We ran r²SCAN on the (001) surface of ZrTa2C3 [Immm] (14.5 Å film) and found that its density of states within about 0.2 eV of the Fermi energy is 0.288 states/eV per atom.